According to r2SCAN meta-GGA, the neutral Ti self-interstitial (Ti_i) in O8SiTi3 [Cm] (36-atom cell) has a maximum host-atom displacement of 0.569 Å.
According to r2SCAN meta-GGA, the neutral O self-interstitial (O_i) in OTi5 [C2/c] (36-atom cell) has a maximum host-atom displacement of 0.057 Å.
At the r2SCAN meta-GGA level, neutral interstitial Cu (Cu_i) in GaMnO5Sr2 [Ima2] (36-atom cell) shows a maximum host-atom displacement of 0.584 Å.
At the r2SCAN meta-GGA level, the neutral Cs self-interstitial (Cs_i) in AuBr6Cs2Mn [I4/mmm] (30-atom cell) shows a maximum host-atom displacement of 0.693 Å.
At the r2SCAN meta-GGA level, a neutral O vacancy (V_O) (5-fold site) in Ba6HfO8 [Fm-3m] (30-atom cell) shows a maximum host-atom displacement of 0.203 Å.
According to GGA-PBEsol, a neutral V interstitial in Ag3VS3Se [R3m] (32-atom cell) has a maximum host-atom displacement of 0.262 Å.
At the r2SCAN meta-GGA level, a neutral Pt interstitial in Sr8PtBi5 [I-4] (28-atom cell) shows a maximum host-atom displacement of 0.402 Å.
According to r2SCAN meta-GGA, the neutral Na self-interstitial (Na_i) in FrNa2P [Pmmn] (32-atom cell) has a maximum host-atom displacement of 0.840 Å.
At the r2SCAN meta-GGA level, a neutral H interstitial in Cu2HgO4 [I41/amd] (28-atom cell) shows a maximum host-atom displacement of 0.532 Å.
At the r²SCAN+rVV10 level, the neutral W self-interstitial (W_i) in MoSe2Te4W2 [P-6m2] (36-atom cell) shows a maximum host-atom displacement of 1.480 Å.
According to r2SCAN meta-GGA, neutral interstitial Cu (Cu_i) in vanadium trifluoride [Pm-3m] (32-atom cell) has a maximum host-atom displacement of 0.089 Å.
According to r2SCAN meta-GGA, a neutral Sb interstitial in Al6As5Sb [Pmm2] (48-atom cell) has a maximum host-atom displacement of 2.760 Å.
At the r2SCAN meta-GGA level, neutral interstitial O (O_i) in Ge6Hf5Ti5 [Amm2] (32-atom cell) shows a maximum host-atom displacement of 0.079 Å.
According to r2SCAN meta-GGA, neutral interstitial F (F_i) in CoIrO6Pb [P312] (27-atom cell) has a maximum host-atom displacement of 0.193 Å.
At the r2SCAN meta-GGA level, the neutral Y self-interstitial (Y_i) in Pd5TeY [P4/mmm] (28-atom cell) shows a maximum host-atom displacement of 0.127 Å.
According to HSE06 hybrid DFT, neutral interstitial O (O_i) in ClHIK [Pm] (32-atom cell) has a maximum host-atom displacement of 1.317 Å.
At the r2SCAN meta-GGA level, a neutral S vacancy (V_S) in barium hafnium sulfide [R-3c] (30-atom cell) shows a maximum host-atom displacement of 0.401 Å.
According to r2SCAN meta-GGA, neutral interstitial H (H_i) in Sc2Te [I4/mmm] (30-atom cell) has a maximum host-atom displacement of 0.026 Å.
According to r²SCAN+D3(BJ), a neutral Se interstitial in Pt3TeS2Se3 [P3m1] (36-atom cell) (remark: doubtful: the result may have an error that comes from the set-up or the analysis) has a maximum host-atom displacement of 1.737 Å.
At the r2SCAN meta-GGA level, the neutral Sc self-interstitial (Sc_i) in Cu5Ni5Sc2 [Pmmm] (24-atom cell) shows a maximum host-atom displacement of 0.634 Å.
At the r²SCAN+D3(BJ) level, the neutral Zr self-interstitial (Zr_i) in S3SeSnZr [Pmn21] (24-atom cell) shows a maximum host-atom displacement of 0.315 Å.
At the r²SCAN+rVV10 level, neutral interstitial O (O_i) in Mo3Se4TaTe4 [Cm] (24-atom cell) shows a maximum host-atom displacement of 0.203 Å.
At the r2SCAN meta-GGA level, the neutral Al self-interstitial (Al_i) in AlAs2In3P2 [P3m1] (32-atom cell) shows a maximum host-atom displacement of 0.129 Å.
According to r2SCAN meta-GGA, neutral interstitial Li (Li_i) in AlCdLa3S7 [P63] (24-atom cell) has a maximum host-atom displacement of 0.239 Å.